First-principles data

r2SCAN run on bcc Mo Σ3 (112)[1-10] symmetric tilt grain boundary containing P solute, segregation site: most open Mo, boundary area per solute atom = 0.73 nm² (remark: this method missed its lab check) finished: segregation energy from substitutional solution in bulk molybdenum (negative when the solute is bound) = -0.16 eV